{"compound": "Pd4Si3Ge", "space_group": "No. 146", "method": "revPBE", "remark": "doubtful: it includes the strain energy of another functional's geometry", "ΔE_mix vs. P213 PdSi and P213 PdGe [meV per atom]": 6.913}